DFT results

La2Si2O7 in the amorphous state, reaction La-O + CH3OH → La-OCH3 + H-O of one molecule with one La-O bond, at one 2.16 Å bond picked for a low transition state and for a low product, with the attacked La bonded to 6 O, and the leaving O to 3 La at angles of 127° and 138° to the bond, with the molecule beside it, before it reacts by r²SCAN+rVV10 (remark: a learned potential made the glass; other bonds change too; the starting state may be no true minimum) => Bader charge on La at the site of attack 2.19 e, AIM charge on the departing oxygen atom -1.31 e, AIM charge on the oxygen atom from the reactant molecule -1.25 e, transferred-H Bader charge 0.66 e
amorphous LaAlO3, reaction La-O + CH3OH → La-OCH3 + H-O of one molecule with one La-O bond, at one 2.37 Å bond picked for a low product, with the attacked La bonded to 6 O, and the leaving O to 4 La at angles of 96°, 115° and 138° to the bond, before the molecule comes by r²SCAN+rVV10 (remark: a learned potential made the glass) => Bader charge on La at the site of attack 2.11 e, AIM charge on the departing oxygen atom -1.38 e
La2Hf2O7 in the amorphous state, reaction La-O + NH3 → La-NH2 + H-O of one molecule with one La-O bond, at one 2.41 Å bond picked for a low transition state and for a low product, with the attacked La bonded to 6 O, and the leaving O to 1 Hf and 2 La at angles of 86° and 117° to the bond, before the molecule comes by r²SCAN+rVV10 (remark: a learned potential made the glass) => Bader charge on La at the site of attack 2.13 e, AIM charge on the departing oxygen atom -1.35 e